Task: estimate the HSE06-D3//r2SCAN+rVV10 result for hexafluoroacetylacetone (enol) adsorbed on amorphous HfO2 with 6.7 F per nm² (coverage 0.84 per nm², intact) (remark: not checked against measurements; one small patch, and a learned potential made the glass; the surface is metastable, as it has a lower form; a bond of the surface opens).
Answer: adsorption energy, negative when adsorption is favourable -1.38 eV

Q: What does rev-vdW-DF2 give for cyclo[CH(CH3)CH2CH2CH2CH2] in the adsorbed state on the (210) facet of HfSi terminated by silicon (Miller indices for b < c < a) (remark: this method missed its lab check)?
A: The surface binding energy of the adsorbate, Eb (negative if bound) is -0.67 eV and the formation energy ΔEf with respect to gaseous CH4 and H2 is 3.34 eV.

Q: What does r2SCAN+rVV10//rev-vdW-DF2 give for TiF4 adsorbed on Al-terminated γ-TiAl(110) precovered with 3.7 CH3CH(CH2)CH3 per nm² (1.37 nm² cell) (remark: the same calculation in rev-vdW-DF2 missed its lab check on clean surfaces; the surface itself rearranges; may include a further rebuilding of the surface; the slab's lower magnetic state isn't used)?
A: The surface binding energy of the adsorbate, Eb (negative if bound) is -2.29 eV and the weakening of adsorption relative to the clean surface (positive if weaker) is 0.60 eV.

Q: What does RPBE//rev-vdW-DF2 give for SiCl4 adsorbed on Si-terminated tetragonal WSi2(112) precovered with 4.8 CH3 per nm² (1.24 nm² cell) (remark: the same calculation in rev-vdW-DF2 missed its lab check on clean surfaces)?
A: The surface binding energy of the adsorbate, Eb (negative if bound) is 0.14 eV and the weakening of adsorption relative to the clean surface (positive if weaker) is -0.09 eV.

Q: What does optB88-vdW//rev-vdW-DF2 give for SiH2I2 adsorbed on the Cl-precovered (6.9 nm⁻²), Ni/Si-terminated NiSi(111) surface (slab cell with a surface area of 1.16 nm²) (remark: the same calculation in rev-vdW-DF2 missed its lab check on clean surfaces; it may split as it lands)?
A: The surface binding energy of the adsorbate, Eb (negative if bound) is -0.62 eV.

Q: What does RPBE//rev-vdW-DF2 give for AlH[N(CH3)2]2 adsorbed on Al-terminated Ni2Al3(10-11) (remark: the same calculation in rev-vdW-DF2 missed its lab check)?
A: The surface binding energy of the adsorbate, Eb (negative if bound) is -1.83 eV and the formation energy relative to Al(s), CH4(g), NH3(g) and H2(g) is 2.73 eV.

Q: What does RPBE//rev-vdW-DF2 give for MoF6 adsorbed on Si-terminated tetragonal MoSi2(112) precovered with 14.5 F per nm² (1.24 nm² cell) (remark: the same calculation in rev-vdW-DF2 missed its lab check on clean surfaces; the surface itself rearranges; the layer rearranges into a lower form than its reference; it may split as it lands; the layer has a lower arrangement that the search missed; may include a further rebuilding of the surface)?
A: The surface binding energy of the adsorbate, Eb (negative if bound) is 0.33 eV.

Q: What does rev-vdW-DF2//r2SCAN+rVV10 give for WCl5/freestanding 1L-MoS2 with V_S in the top S plane at a concentration of 1 per 16 sites of that plane (undissociated, 0.72 molecules/nm²) (remark: not checked against measurements; at best metastable, as a reacted form is lower in r2SCAN+rVV10)?
A: The adsorption energy, negative when adsorption is favourable is -0.55 eV.

Task: estimate the rev-vdW-DF2 result for adsorbed BH2I on Mo(111) (remark: this method missed its lab check; some starts fell apart, so it may be short-lived).
Answer: surface binding energy of the adsorbate, Eb (negative if bound) -0.64 eV and formation energy referenced to gas-phase BH3, HI and H2 -1.35 eV

Task: estimate the r2SCAN+rVV10 result for N2 adsorbed on fluorinated rutile SnO2(110) with 4.7 terminal and 4.7 bridging F per nm² (undissociated, 0.78 molecules/nm²) (remark: not checked against measurements; depends on the slab's thickness).
Answer: adsorption energy, negative when adsorption is favourable -0.17 eV

Q: What does rev-vdW-DF2 give for Si3H8* on Si-precovered Ni-terminated δ-Ni2Si(100) (cell axes ordered b < a < c, 13.4 Si per nm²) (slab cell with a surface area of 1.05 nm²) (remark: this method missed its lab check on clean surfaces)?
A: The surface binding energy of the adsorbate, Eb (negative if bound) is -0.62 eV.

Q: What does r2SCAN+rVV10//rev-vdW-DF2 give for CH3 adsorbed on the Cl-precovered (6.6 nm⁻²), Al/Co-terminated CoAl(110) surface (slab cell with a surface area of 0.91 nm²) (remark: the same calculation in rev-vdW-DF2 missed its lab check on clean surfaces; the slab's lower magnetic state isn't used)?
A: The surface binding energy of the adsorbate, Eb (negative if bound) is -1.47 eV and the weakening of adsorption relative to the clean surface (positive if weaker) is 0.84 eV.

Task: estimate the rev-vdW-DF2 result for SiH4 adsorbed on Ir(111) already carrying 7.8 Cl adatoms per square nanometre (slab cell with a surface area of 1.03 nm²) (remark: this method missed its lab check on clean surfaces; a pose with a barely broken bond is lower; an adsorbed state may be short-lived; only a state on top of the layer, and a chemisorbed one may have been missed; it may split as it lands; the search may have missed a lower arrangement of the layer).
Answer: surface binding energy of the adsorbate, Eb (negative if bound) -0.18 eV

Q: What does ωB97M-V//r2SCAN+rVV10 give for SiH3(NEt2) adsorbed on Si(111), with one H on each top Si atom (undissociated, 0.87 molecules/nm²) (remark: not checked against measurements)?
A: The adsorption energy, negative when adsorption is favourable is -0.48 eV.

Q: What does rev-vdW-DF2 give for adsorbed H2 on the Al-terminated ZrAl3(110) slab in the D0₂₃ structure (remark: this method missed its lab check)?
A: The surface binding energy of the adsorbate, Eb (negative if bound) is -0.06 eV.

Q: What does RPBE//rev-vdW-DF2 give for adsorbed CH3CHCH2 on Sc–Si-terminated ScSi(010) (lattice constants ordered c < a < b) (remark: the same calculation in rev-vdW-DF2 missed its lab check)?
A: The surface binding energy of the adsorbate, Eb (negative if bound) is -0.03 eV and the formation energy ΔEf with respect to gaseous CH4 and H2 is 3.01 eV.